First-principles data

Formula & Space group & Method & Lowest zone-center optical phonon frequency (negative if imaginary) [cm⁻¹] \\
\hline
YNbInC & P63mc & SevenNet-0 (machine-learned potential) & 41.44 \\